{"formula": "K2PtAs2", "sg": "Cmcm", "xc": "r2SCAN+rVV10", "net magnetic moment μ [μ_B/atom]": 0.00}
{"formula": "lutetium carbodiimide", "sg": "P6/mmm, hexagonal", "xc": "r2SCAN+D3", "net magnetic moment μ [μ_B/atom]": 0.00}
{"formula": "Li4Pb", "sg": "R-3m", "xc": "DFT (r2SCAN)", "net magnetic moment μ [μ_B/atom]": 0.00}
{"formula": "RbAgHgTe2", "sg": "Pnma, orthorhombic", "xc": "r2SCAN+rVV10", "net magnetic moment μ [μ_B/atom]": 0.00}
{"formula": "Sm2MnN3", "sg": "Immm, orthorhombic", "xc": "DFT (PBE)", "remark": "4f moments left out", "net magnetic moment μ [μ_B/atom]": 0.00}
{"formula": "zinc aluminum telluride", "sg": "I-42m, tetragonal", "xc": "DFT (r2SCAN)", "net magnetic moment μ [μ_B/atom]": 0.00}
{"formula": "molybdenum(III) iodide", "sg": "P63/mcm, hexagonal", "xc": "r2SCAN+U", "net magnetic moment μ [μ_B/atom]": 0.00}
{"formula": "post-perovskite NaIrO3", "xc": "r2SCAN+rVV10", "remark": "the magnetic order is undecided", "net magnetic moment μ [μ_B/atom]": 0.03}
{"formula": "CsTlI3", "sg": "Pm-3m, cubic", "xc": "r2SCAN+rVV10", "net magnetic moment μ [μ_B/atom]": 0.00}
{"formula": "Mn2Co4SnGe", "sg": "R-3m, rhombohedral", "xc": "DFT (r2SCAN)", "net magnetic moment μ [μ_B/atom]": 1.27}
{"formula": "SrTaF7", "sg": "R3m, rhombohedral", "xc": "PBE0", "net magnetic moment μ [μ_B/atom]": 0.00}
{"formula": "β-PtO2", "sg": "Pnnm", "xc": "hybrid DFT (HSE06)", "net magnetic moment μ [μ_B/atom]": 0.00}